MgCu2SiSSe3 in Cm, (010) face, 11.9-Å-thick slab; HSE12; ionization potential: 6.47 eV
VOCl in Pmmn, sheet, 1 layer; LDA+U; ionization potential: 6.94 eV
In4P2AsSb in P3m1, (11-20) face, 10.7-Å-thick slab; vdW-DF2; ionization potential: 5.13 eV
cubic Zr2C, (001) face, 9.3-Å-thick slab; hybrid DFT (HSE06); ionization potential: 3.60 eV
AlB2P2As in C2, (100) face, 15.4-Å-thick slab; DFT (PBEsol); ionization potential: 4.88 eV
IrPTe in Pbca, (001) face, 18.3-Å-thick slab; DFT (r2SCAN); ionization potential: 5.05 eV
K5H4F in Immm, (100) face, 3.9-Å-thick slab; DFT-LDA; ionization potential: 3.71 eV
Hf2N2Se in Immm, (100) face, 7.1-Å-thick slab; DFT-LDA; ionization potential: 4.37 eV
SrCaCu2As2 in P-3m1, (11-20) face, 6.3-Å-thick slab; hybrid DFT (HSE06); ionization potential: 4.29 eV
Li2ZnGeO4 in Pmn21, (110) surface, 8.2 Å film; DFT-LDA; ionization potential: 6.34 eV
NaLiBe2As2 in P-3m1, (11-20) face, 9.5-Å-thick slab; DFT-LDA; ionization potential: 4.66 eV
LaSeO3F in P21/m, (001) face, 20.1-Å-thick slab; DFT (r2SCAN); ionization potential: 5.49 eV
Na2CN2 in C2/m, (100) face, 14.2-Å-thick slab; rev-vdW-DF2; ionization potential: 4.12 eV
Cu2SnS2Se in Cmc21, (110) face, 17.3-Å-thick slab; r2SCAN+SOC; ionization potential: 5.03 eV
Pb2SnS3 in Immm, (001) face, 12.4-Å-thick slab; DFT (PBEsol); ionization potential: 3.98 eV
Fe2HfF8 in I-42m, (110) face, 7.0-Å-thick slab; DFT (PBEsol); ionization potential: 5.63 eV
Ga4NP2As in Cm, (010) surface, 3.7 Å film; DFT (r2SCAN); ionization potential: 5.89 eV
BaHfS3 in R-3c, (10-10) surface, 6.1 Å film; hybrid DFT (HSE06); ionization potential: 6.30 eV
In3Ga3STe5, neutral Ga monovacancy (next to 1 In and 3 Te) in a sheet, calculated in a cell of 60 atoms; DFT (PBEsol) (remark: doubtful); ionization potential: 5.13 eV
LaYCu2O4 in P-3m1, (11-20) face, 5.5-Å-thick slab; hybrid DFT (HSE06); ionization potential: 4.48 eV
CaOCl, neutral O monovacancy in a sheet, calculated in a cell of 24 atoms; DFT (r2SCAN); ionization potential: 7.82 eV
AlB2N3 in P63/mcm, sheet, 5 layers; r2SCAN+rVV10; ionization potential: 5.53 eV
Hf4SnS10 in C2/m, two-dimensional structure, 2L; HSE06+D3; ionization potential: 7.11 eV
Sr2SbBr in R-3m, (11-20) face, 9.5-Å-thick slab; hybrid DFT (HSE06); ionization potential: 4.05 eV